Simulation summary

- V6PtSi (Pm-3, cubic): MS2 (remark: doubtful: it includes the strain energy of another functional's geometry) formation energy per atom -0.43 eV atom⁻¹